Simulation summary

rhombohedral HfTiCN in R3m, #160, (112̄0) face, film thickness 9.4 Å
functional: PET-OMat-S (machine-learned potential)
surface energy: 2.94 J/m²

monoclinic Hg₂P₃Cl in C2/c, #15, (001) face, film thickness 15.0 Å
functional: PBEsol
surface energy: 0.67 J/m²

trigonal palladium ditelluride (PdTe₂) in P3̄m1, #164, (101̄0) face, film thickness 17.7 Å
functional: revPBE
remark: doubtful: it includes the strain energy of another functional's geometry
surface energy: 0.23 J/m²

rhombohedral nickel monoaluminide (NiAl) in R3̄m, #166, (101̄0) face, film thickness 6.2 Å
functional: PBE
remark: doubtful: it includes the strain energy of another functional's geometry
surface energy: 1.56 J/m²

LiH in Fm-3m, (001) surface, 4.0 Å film
functional: SevenNet-0 (machine-learned potential)
surface energy: 0.19 J/m²

monoclinic zirconium titanate (ZrTiO₄) in C2/m, #12, (110) face, film thickness 11.0 Å
functional: r2SCAN
surface energy: 0.83 J/m²

hexagonal CuAgLa in P6̄m2, #187, (112̄0) face, film thickness 11.5 Å
functional: MACE-MPA-0 (machine-learned potential)
surface energy: 0.85 J/m²

cubic Co₃Mn in Pm3̄m, #221, (111) face, film thickness 7.9 Å
functional: optB86b-vdW
remark: doubtful: it includes the strain energy of another functional's geometry
surface energy: 2.89 J/m²

In in Im-3m, (111) surface, 6.6 Å film
functional: MACE-MPA-0 (machine-learned potential)
surface energy: 0.35 J/m²
observed: In (I4/mmm): mean surface energy = 0.6 J/m²

tetragonal lanthanum copper oxysulfide (LaCuOS) in P4/nmm, #129, (100) face, film thickness 8.0 Å
functional: PBE
surface energy: 0.67 J/m²

L12 hafnium trialuminide, (111) face, film thickness 21.1 Å
functional: PBE
remark: doubtful: it includes the strain energy of another functional's geometry
surface energy: 0.94 J/m²

rhombohedral AgAu in R3̄m, #166, (101̄1) face, film thickness 7.5 Å
functional: EAM (force field)
surface energy: 1.04 J/m²

trigonal GaInNAs in P3m1, #156, (112̄0) face, film thickness 7.4 Å
functional: PET-OMat-S (machine-learned potential)
surface energy: -0.10 J/m²

monoclinic W₄Ti in C2/m, #12, (100) face, film thickness 19.2 Å
functional: PET-OMat-S (machine-learned potential)
surface energy: 3.35 J/m²

α-cristobalite SiO2 in P43212, (001) surface, 5.3 Å film
functional: PBE+D3(BJ)
remark: doubtful: it includes the strain energy of another functional's geometry
surface energy: 2.07 J/m²
observed: SiO2 (phase not stated): mean surface energy = 0.287 J/m²

orthorhombic Mo₂W in Fmmm, #69, (001) face, film thickness 6.7 Å
functional: LDA
surface energy: 3.46 J/m²

Co2Al3 in C2/m, (100) surface, 7.4 Å film
functional: r2SCAN
remark: doubtful: it includes the strain energy of another functional's geometry
surface energy: 1.11 J/m²

C54 titanium disilicide, (001) face, film thickness 10.7 Å
functional: PBE
surface energy: 1.90 J/m²

orthorhombic PdCo in Pmmm, #47, (110) face, film thickness 6.4 Å
functional: optB88-vdW
remark: doubtful: it includes the strain energy of another functional's geometry
surface energy: 1.83 J/m²

4H-Cu in P63/mmc, (10-10) surface, 4.5 Å film
functional: LDA
remark: doubtful: it includes the strain energy of another functional's geometry
surface energy: 1.78 J/m²
observed: Cu (Fm-3m): mean surface energy = 1.65 J/m² (solid-vapor)

orthorhombic Ru₂Si in Pnma, #62, (001) face, film thickness 3.7 Å
functional: PBEsol
surface energy: 2.77 J/m²

tetragonal In₄CuAg in I422, #97, (100) face, film thickness 10.2 Å
functional: PBEsol
surface energy: 0.71 J/m²

trigonal Cd₂STe in P3m1, #156, (112̄0) face, film thickness 6.5 Å
functional: PBEsol
remark: doubtful: it includes the strain energy of another functional's geometry
surface energy: 0.26 J/m²

trigonal Cu₂Au in P3̄m1, #164, (112̄0) face, film thickness 4.1 Å
functional: PBE+D3(BJ)
remark: doubtful: it includes the strain energy of another functional's geometry
surface energy: 1.86 J/m²

trigonal Zn₄SSe₂Te in P3m1, #156, (112̄0) face, film thickness 4.1 Å
functional: PBEsol
remark: doubtful: it includes the strain energy of another functional's geometry
surface energy: 0.34 J/m²

rhombohedral aluminium oxide (Al₂O₃) in R3m, #160, (112̄0) face, film thickness 7.5 Å
functional: PBE
remark: doubtful: it includes the strain energy of another functional's geometry
surface energy: 1.48 J/m²
observed: Al2O3 (phase not stated): mean surface energy = 0.9 J/m²

δ′-NbN in P63/mmc, (10-10) surface, 5.2 Å film
functional: PBE
surface energy: 2.12 J/m²

orthorhombic Cd₄PbSe₅ in Imm2, #44, (100) face, film thickness 8.9 Å
functional: PBE
surface energy: 0.22 J/m²

orthorhombic tritantalum pentanitride, (001) face, film thickness 15.5 Å
functional: r2SCAN
remark: doubtful: it includes the strain energy of another functional's geometry
surface energy: 1.89 J/m²

trigonal AlGaP₂ in P3m1, #156, (112̄0) face, film thickness 9.6 Å
functional: LDA
surface energy: 0.95 J/m²

orthorhombic NiHfSi₂ in Pmn2₁, #31, (100) face, film thickness 7.7 Å
functional: SevenNet-l3i5 (machine-learned potential)
surface energy: 1.29 J/m²

orthorhombic Sn₄Pd in Ccce, #68, (110) face, film thickness 5.6 Å
functional: PET-OMAD-S (machine-learned potential)
surface energy: 0.59 J/m²